Computed values

Al1 Cu1 Ni1 (Imma, orthorhombic); MACE-MPA-0 (machine-learned potential); Hill-averaged shear modulus GH: 51.91 GPa; E_VRH: 138.5 GPa; Poisson's ratio from the Hill-averaged bulk and shear moduli: 0.334; longitudinal sound velocity vl (polycrystalline): 5.661 km/s; polycrystalline shear wave velocity: 2.827 km/s; Debye characteristic temperature from elastic data: 404.6 K
Ni2 Pd1 Pt1 Si4 Zr4 (Pm, monoclinic); MACE-MPA-0 (machine-learned potential); Hill-averaged shear modulus GH: 60.32 GPa; E_VRH: 160.5 GPa; Poisson's ratio from the Hill-averaged bulk and shear moduli: 0.330; longitudinal sound velocity vl (polycrystalline): 5.827 km/s; polycrystalline shear wave velocity: 2.934 km/s; Debye characteristic temperature from elastic data: 375.9 K
Al3 Co1 Ti2 (R-3m, rhombohedral); SevenNet-l3i5 (machine-learned potential); Hill-averaged shear modulus GH: 68.38 GPa; E_VRH: 174.6 GPa; C11: 222.0 GPa; C12: 87.42 GPa; C13: 82.26 GPa; C33: 225.2 GPa
Cu8FeCo (Cmmm); MACE-MPA-0 (machine-learned potential); Hill-averaged shear modulus GH: 49.57 GPa; E_VRH: 133.0 GPa; Poisson's ratio from the Hill-averaged bulk and shear moduli: 0.342; longitudinal sound velocity vl (polycrystalline): 4.878 km/s; polycrystalline shear wave velocity: 2.391 km/s; Debye characteristic temperature from elastic data: 349.9 K
Al4 Ni1 Rh1 Ru2 (P4mm, tetragonal); DFT-HSE06; Hill-averaged shear modulus GH: 123.3 GPa; E_VRH: 308.2 GPa; C11: 369.9 GPa; C12: 122.4 GPa; C13: 119.6 GPa; C33: 387.0 GPa
Ni6ZnIn (P-6m2); PET-OMat-S (machine-learned potential); Hill-averaged shear modulus GH: 57.42 GPa; E_VRH: 154.2 GPa; C11: 239.7 GPa; C12: 134.5 GPa; C13: 108.6 GPa; C33: 285.9 GPa
Ni6Ag2Sn4BiSb (P1); PET-OMat-S (machine-learned potential); Hill-averaged shear modulus GH: 36.82 GPa; E_VRH: 98.04 GPa; Poisson's ratio from the Hill-averaged bulk and shear moduli: 0.331; longitudinal sound velocity vl (polycrystalline): 4.021 km/s; polycrystalline shear wave velocity: 2.020 km/s; Debye characteristic temperature from elastic data: 257.1 K
Al4 Cu1 Pt2 (C2/m, monoclinic); PET-OMat-S (machine-learned potential); Hill-averaged shear modulus GH: 39.94 GPa; E_VRH: 107.4 GPa; Poisson's ratio from the Hill-averaged bulk and shear moduli: 0.345; longitudinal sound velocity vl (polycrystalline): 4.331 km/s; polycrystalline shear wave velocity: 2.109 km/s; Debye characteristic temperature from elastic data: 287.1 K